Calculated properties

trigonal LaYV2O6 (P-3m1, No. 164) (FM state) was studied in PBEsol, where its atomic volume equals 13.0 Å³ per atom.